Simulation summary

We ran r2SCAN+rVV10 on C$_{8}$H$_{10}$FN$_{3}$O$_{5}$ (space group P2$_{1}$) and found that its K/G is 2.17, its P-wave velocity V$_{P}$ is 4.14 km s⁻¹, its shear sound velocity is 2.21 km s⁻¹, its mean acoustic wave velocity is 2.47 km s⁻¹, its Debye temperature is 357 K and its minimum lattice thermal conductivity is 1.1 W m-1 K-1. When BiPdTeO$_{6}$ (space group P-31c) is calculated with r2SCAN, the average spin moment per Pd atom including induced moments is 1 Bohr magnetons. When Ba$_{3}$Ti$_{3}$O$_{8}$ (barium titanium oxide) (space group P-1) is calculated with r2SCAN+U, the E(VB) − E(VB−1) in the spin channel of the valence-band maximum is 0.38 eV. When MgHgSe$_{2}$ (magnesium mercury selenide) (space group R3m) is calculated with r2SCAN+rVV10, the bulk modulus B$_{0}$ is 51 GPa.